compound, symmetry, system, functional, remark, result
Sm₂SCl₄, No. 15, free holes, HSE06, -, thermopower at 300 K for a doping level of 1e+18 cm⁻³ 705 μV/K; thermopower at 300 K for a doping level of 1e+19 cm⁻³ 507 μV/K; thermopower at 300 K for a doping level of 1e+20 cm⁻³ 311 μV/K; thermopower at 300 K for a doping level of 1e+21 cm⁻³ 127 μV/K
Cd₃ZnSe₄, No. 215, free holes, r2SCAN+SOC, -, thermopower at 300 K for a doping level of 1e+18 cm⁻³ 519 μV/K; thermopower at 300 K for a doping level of 1e+19 cm⁻³ 323 μV/K; thermopower at 300 K for a doping level of 1e+20 cm⁻³ 146 μV/K; thermopower at 300 K for a doping level of 1e+21 cm⁻³ 49 μV/K
Ti(SeO₃)₂, No. 14, free carriers (electrons), r2SCAN+SOC, -, thermopower at 300 K for a doping level of 1e+18 cm⁻³ -673 μV/K; thermopower at 300 K for a doping level of 1e+19 cm⁻³ -475 μV/K; thermopower at 300 K for a doping level of 1e+20 cm⁻³ -286 μV/K; thermopower at 300 K for a doping level of 1e+21 cm⁻³ -124 μV/K
C12H21N2NaS, P-1, electrons, HSE06+SOC, "The electrons are so heavy that they may hop rather than move in bands, which the calculation assumes", thermopower at 300 K for a doping level of 1e+18 cm⁻³ -701 μV/K; thermopower at 300 K for a doping level of 1e+19 cm⁻³ -503 μV/K; thermopower at 300 K for a doping level of 1e+20 cm⁻³ -303 μV/K; thermopower at 300 K for a doping level of 1e+21 cm⁻³ -90 μV/K
AuSnAs, No. 5, free carriers (electrons), HSE06+SOC, -, thermopower at 300 K for a doping level of 1e+18 cm⁻³ -347 μV/K; thermopower at 300 K for a doping level of 1e+19 cm⁻³ -241 μV/K; thermopower at 300 K for a doping level of 1e+20 cm⁻³ -121 μV/K; thermopower at 300 K for a doping level of 1e+21 cm⁻³ -41 μV/K
AgAlP₂S₆, No. 5, free holes, HSE06+SOC, -, thermopower at 300 K for a doping level of 1e+18 cm⁻³ 518 μV/K; thermopower at 300 K for a doping level of 1e+19 cm⁻³ 324 μV/K; thermopower at 300 K for a doping level of 1e+20 cm⁻³ 169 μV/K; thermopower at 300 K for a doping level of 1e+21 cm⁻³ 84 μV/K
BaSnGe₃O₉, No. 188, free holes, r2SCAN+SOC, -, thermopower at 300 K for a doping level of 1e+18 cm⁻³ 728 μV/K; thermopower at 300 K for a doping level of 1e+19 cm⁻³ 529 μV/K; thermopower at 300 K for a doping level of 1e+20 cm⁻³ 331 μV/K; thermopower at 300 K for a doping level of 1e+21 cm⁻³ 137 μV/K
OsSbSe, No. 14, free holes, HSE06+SOC, -, thermopower at 300 K for a doping level of 1e+18 cm⁻³ 610 μV/K; thermopower at 300 K for a doping level of 1e+19 cm⁻³ 415 μV/K; thermopower at 300 K for a doping level of 1e+20 cm⁻³ 242 μV/K; thermopower at 300 K for a doping level of 1e+21 cm⁻³ 97 μV/K
SrPdF₄, No. 140, free carriers (electrons), r2SCAN+SOC, -, thermopower at 300 K for a doping level of 1e+18 cm⁻³ -658 μV/K; thermopower at 300 K for a doping level of 1e+19 cm⁻³ -460 μV/K; thermopower at 300 K for a doping level of 1e+20 cm⁻³ -267 μV/K; thermopower at 300 K for a doping level of 1e+21 cm⁻³ -109 μV/K
Ba₃In₂WO₉, No. 164, free carriers (electrons), HSE06+SOC, -, thermopower at 300 K for a doping level of 1e+18 cm⁻³ -760 μV/K; thermopower at 300 K for a doping level of 1e+19 cm⁻³ -562 μV/K; thermopower at 300 K for a doping level of 1e+20 cm⁻³ -364 μV/K; thermopower at 300 K for a doping level of 1e+21 cm⁻³ -166 μV/K
Sr₆YRh(BO₃)₆, No. 148, free holes, r2SCAN+SOC, "The holes are so heavy that they may hop rather than move in bands, which the calculation assumes", thermopower at 300 K for a doping level of 1e+18 cm⁻³ 741 μV/K; thermopower at 300 K for a doping level of 1e+19 cm⁻³ 543 μV/K; thermopower at 300 K for a doping level of 1e+20 cm⁻³ 343 μV/K; thermopower at 300 K for a doping level of 1e+21 cm⁻³ 131 μV/K
Ca₂HfZrN₄, No. 10, free carriers (electrons), r2SCAN+SOC, "The undoped crystal's own electrons and holes change the coefficient by 10 μV/K or more up to 10¹⁸ per cm³ at 900 K, and the second set's often at heavier doping and lower temperature too. Those values hang on the gap, and on giving electrons and holes the same relaxation time. r2SCAN usually makes a gap too narrow. HSE06 gives these bands a gap of 1.37 eV", thermopower at 300 K for a doping level of 1e+18 cm⁻³ -467 μV/K; thermopower at 300 K for a doping level of 1e+19 cm⁻³ -275 μV/K; thermopower at 300 K for a doping level of 1e+20 cm⁻³ -109 μV/K; thermopower at 300 K for a doping level of 1e+21 cm⁻³ -28 μV/K
Ba2Cd2As3, C2/m, holes, HSE06+SOC, -, thermopower at 300 K for a doping level of 1e+18 cm⁻³ 482 μV/K; thermopower at 300 K for a doping level of 1e+19 cm⁻³ 284 μV/K; thermopower at 300 K for a doping level of 1e+20 cm⁻³ 96 μV/K; thermopower at 300 K for a doping level of 1e+21 cm⁻³ -3 μV/K
Ag₃AsS₄, No. 31, free carriers (electrons), HSE06+SOC, -, thermopower at 300 K for a doping level of 1e+18 cm⁻³ -296 μV/K; thermopower at 300 K for a doping level of 1e+19 cm⁻³ -124 μV/K; thermopower at 300 K for a doping level of 1e+20 cm⁻³ -34 μV/K
C8H10K4O13, C2, electrons, HSE06+SOC, "The electrons are so heavy that they may hop rather than move in bands, which the calculation assumes", thermopower at 300 K for a doping level of 1e+18 cm⁻³ -700 μV/K; thermopower at 300 K for a doping level of 1e+19 cm⁻³ -501 μV/K; thermopower at 300 K for a doping level of 1e+20 cm⁻³ -304 μV/K; thermopower at 300 K for a doping level of 1e+21 cm⁻³ -111 μV/K
DySe₂, No. 129, free carriers (electrons), r2SCAN+SOC, "The undoped crystal's own electrons and holes change the coefficient by 10 μV/K or more up to 10²¹ per cm³ at 300 K, up to 10²¹ at 600 K and up to 10²¹ at 900 K, and the second set's often at heavier doping and lower temperature too. Those values, of which some even have their sign reversed, hang on the overlap, and on giving electrons and holes the same relaxation time. r2SCAN can close a real gap", thermopower at 300 K for a doping level of 1e+18 cm⁻³ 0 μV/K; thermopower at 300 K for a doping level of 1e+19 cm⁻³ 0 μV/K; thermopower at 300 K for a doping level of 1e+20 cm⁻³ 0 μV/K; thermopower at 300 K for a doping level of 1e+21 cm⁻³ 1 μV/K